{"formula": "NbO₈V₃", "sg": "P2/m, #10", "case": "shear strain of +1.2% between the [100] and [010] directions", "xc": "PBEsol", "net moment [μB per atom]": 0.33}
{"formula": "AlCo₈Ta₃", "sg": "P3m1, #156", "xc": "LDA", "density [g/cm³]": 12.32, "mean distance to the nearest neighbour [Å]": 2.418, "lattice constant a [Å]": 4.635, "lattice constant c [Å]": 7.544, "mean distance from the Al site to its 16 nearest neighbours [Å]": 2.732}
{"formula": "Sc₂Se₃ (scandium(III) selenide)", "sg": "Pnma, #62", "case": "biaxially strained by -1% in the (100) plane", "xc": "r2SCAN", "mean electron mass [electron masses]": 0.54}
{"formula": "Ge₂O₆Sn", "sg": "C222, #21", "xc": "SevenNet-0 (machine-learned potential)", "remark": "without LO-TO splitting", "top optical phonon [cm⁻¹]": 964}
{"formula": "GeO₆Si₂", "sg": "C2, #5", "case": "under uniaxial strain of +2% in the [001] direction", "xc": "PBE", "remark": "doubtful", "hole mass (harmonic mean over directions) [m_e]": 3.522}
{"formula": "ClNi₂P", "sg": "P4̄m2, #115", "xc": "SevenNet-0 (machine-learned potential)", "remark": "doubtful: it relaxed to a cell whose proportions differ from the given one's by over 8%; without LO-TO splitting", "top optical phonon [cm⁻¹]": 486}
{"formula": "η-Hf₃N₂", "sg": "R3̄m, #166", "xc": "r2SCAN+rVV10", "density of states within about 0.2 eV of the Fermi level [states/eV per atom]": 0.254}
{"formula": "C₆Ta₂VW₃", "sg": "Cm, #8", "case": "biaxially strained by -1% in the (010) plane", "xc": "r2SCAN", "density of states within about 0.4 eV of the Fermi level [states/eV per atom]": 0.499, "energy relative to the unstrained cell [meV/atom]": 5.266, "mean in-plane stress, positive in tension [GPa]": -7.818}